DFT results

At the LAK on r²SCAN geometries level, a Zn atom (bonded to 4 O; 3.30 Å from the defect) at an O vacancy holding one H (charge -1; as H on metal; the missing O was bonded to 2 In and 1 Ga; nearest metals Ga at 1.9 Å, In at 2.0 Å, In at 2.2 Å, Zn at 3.3 Å and Zn at 3.4 Å) in low-density amorphous InGaZnO$_4$ (4.75 g/cm³) (remark: such values missed their lab check; a learned potential made the glass; the structure isn't a minimum in HSE06; metals trap two of the electrons, and in HSE06 such forms are almost never as stable as charge +1) shows a ⁶⁷Zn quadrupolar coupling constant C_Q of 40.8 MHz.
According to RPBE-D3//r²SCAN+rVV10, Hf(NEtMe)4 adsorbed on α-cristobalite SiO2(101) with 4.9 Si-CH3 per nm² (adsorbed without dissociation, 0.61/nm²) (remark: not checked against measurements) has an E$_{ad}$ (negative values indicate attraction to the surface) of -0.70 eV.
At the harmonic transition-state theory on RPBE//rev-vdW-DF2 level, the elementary step BBB* + * → B2* + B* on TaSi$_2$(10$\bar{1}$2) with Si termination (remark: the saddle has no imaginary mode on a rigid slab) shows a common logarithm of the rate constant of the back reaction in s⁻¹ per site, at 300 °C and unit coverages of 9.2.
According to ωB97M-V//ωB97X-D3(BJ), electron attachment to an isolated SiCl$_3$(O$_2$CH) molecule with dissociation into neutral SiCl$_3$ and the O$_2$CH⁻ anion (remark: not checked against measurements) has a thermochemical reaction threshold ΔE(0 K) of 1.62 eV.